First-principles data

clean Si(001)-(2×1), reaction Si2H6(g) → Si2H5* + H* (dissociative adsorption) at the two atoms of one dimer (bare Si and bare Si), in-plane supercell area 2.36 nm² by r2SCAN+rVV10 (remark: not checked against measurements) => pre-reaction adsorption energy, negative when bound -0.63 eV, ΔE_rxn from the separated reactants to the product -2.54 eV
hydroxylated α-cristobalite SiO₂(101) with 4.9 single silanols per nm², reaction O-Si(nPr)(OMe)2* + H → O-Si(nPr)(OMe)* + MeOH (ligand's removal by a hydrogen atom; following O-H* + Si(nPr)(OMe)3 → O-Si(nPr)(OMe)2* + MeOH; the grafted Si is bonded to one O of the surface), in-plane supercell area 1.63 nm² by r2SCAN+rVV10 (remark: not checked against measurements) => pre-reaction adsorption energy, negative when bound -0.06 eV, energy change on going from the separated reactants to the separated products 0.84 eV, energy change from separated reactants to products still adsorbed on the surface 0.42 eV, E_des of the gaseous product 0.43 eV